| Formula | Space group | Case | Functional | Remark | Result |
|---|---|---|---|---|---|
| Sn4CuAu2Co | P3m1 | neutral point defect v_Sn (next to 3 Au and 3 Cu), 32-atom cell | LDA | - | electronic DOS in a window of about ±0.4 eV centered on the Fermi energy 0.570 states/eV per atom |
| 4H(a)-TaSe2 | - | - | r2SCAN+D3(BJ) | - | electronic DOS in a window of about ±0.4 eV centered on the Fermi energy 0.634 states/eV per atom |
| Ta3SrO6 | R3m | neutral point defect v_Ta, 50-atom cell | rMS-RPBEl | - | electronic DOS in a window of about ±0.4 eV centered on the Fermi energy 0.352 states/eV per atom |
| Al2CuNiPt2Ti2 | P-4m2 | - | AM05 | - | electronic DOS in a window of about ±0.4 eV centered on the Fermi energy 0.625 states/eV per atom |
| NiB | Cmcm | - | LAK | - | electronic DOS in a window of about ±0.4 eV centered on the Fermi energy 0.288 states/eV per atom |
| InY2La | I-4m2 | - | PBEsol | - | electronic DOS in a window of about ±0.4 eV centered on the Fermi energy 1.165 states/eV per atom |
| Sn2Co3Sc2 | Cm | - | PBEsol | - | electronic DOS in a window of about ±0.4 eV centered on the Fermi energy 0.820 states/eV per atom |
| Ga2CrNb6 | P31m | point defect Cd_Ga, 1 in 6 | r2SCAN | - | electronic DOS in a window of about ±0.4 eV centered on the Fermi energy 0.843 states/eV per atom |
| L12 TaRh3 | Pm-3m | Al substituting for Rh, 8.33% Al | PBEsol | - | electronic DOS in a window of about ±0.4 eV centered on the Fermi energy 0.507 states/eV per atom |
| BaAuZn2Ga | I4mm | neutral Au vacancy, 25-atom cell | HSE06 | - | electronic DOS in a window of about ±0.4 eV centered on the Fermi energy 0.401 states/eV per atom |
| Al3Ga3NAs5 | Pm | neutral point defect v_Ga (site 3 of 3), 24-atom cell | r2SCAN+D3(BJ) | - | electronic DOS in a window of about ±0.4 eV centered on the Fermi energy 0.306 states/eV per atom |
| Sr2ScZrO6 | C2/m | F substituting for O (3-fold site), 1 in 18 | HSE12s | - | electronic DOS in a window of about ±0.4 eV centered on the Fermi energy 0.549 states/eV per atom |
| Pd2Sc2Ge | C2/c | point defect Cu_Pd, 1 in 12 | r2SCAN+SOC | - | electronic DOS in a window of about ±0.4 eV centered on the Fermi energy 0.497 states/eV per atom |
| VMoS2Se2 | P-6m2 | neutral point defect Se_Mo, 24-atom cell | r2SCAN+D3(BJ) | - | electronic DOS in a window of about ±0.4 eV centered on the Fermi energy 0.402 states/eV per atom; spin polarization around the Fermi energy -28.92 %; total spin magnetic moment of the cell 5.493 Bohr magnetons; maximum atom-resolved spin moment 0.994 Bohr magnetons |
| PtRhCa6 | Amm2 | neutral point defect Ca_i, 24-atom cell | r2SCAN+SOC | - | electronic DOS in a window of about ±0.4 eV centered on the Fermi energy 0.601 states/eV per atom |
| Pt3RhCa2Si4 | C222 | - | mBEEF | - | electronic DOS in a window of about ±0.4 eV centered on the Fermi energy 0.370 states/eV per atom |
| Al5GaN2As4 | Cm | - | r2SCAN | - | electronic DOS in a window of about ±0.4 eV centered on the Fermi energy 0.090 states/eV per atom |
| Sc2Ti2BiSb | I4mm | - | HSE12s | - | electronic DOS in a window of about ±0.4 eV centered on the Fermi energy 0.871 states/eV per atom |
| V3Ti2C4 | C2/m | point defect W_V (5-fold site), 1 in 9 | vdW-DF3-opt2 | - | electronic DOS in a window of about ±0.4 eV centered on the Fermi energy 0.426 states/eV per atom |
| MoAlGe | Fmm2 | - | PBEsol | - | electronic DOS in a window of about ±0.4 eV centered on the Fermi energy 0.613 states/eV per atom |
| ordered Sn0.25Ge0.625Si0.125 | Pm | neutral point defect v_Ge (site 5 of 5), 32-atom cell | r2SCAN | - | electronic DOS in a window of about ±0.4 eV centered on the Fermi energy 0.190 states/eV per atom |
| Sn2CaP2 | R-3m | - | HSE06 | - | electronic DOS in a window of about ±0.4 eV centered on the Fermi energy 0.093 states/eV per atom |
| AgAuMg2 | Fm-3m | point defect Pd_Au, 1 in 16 | r2SCAN+D3(BJ) | doubtful | electronic DOS in a window of about ±0.4 eV centered on the Fermi energy 0.246 states/eV per atom |
| Pt2SnNbS8 | C2/m | neutral point defect Pt_S (site 2 of 4), 24-atom cell | r2SCAN+rVV10 | doubtful: the average over energy may be far from the value at the Fermi level itself, and can even change the other way | electronic DOS in a window of about ±0.4 eV centered on the Fermi energy 0.206 states/eV per atom |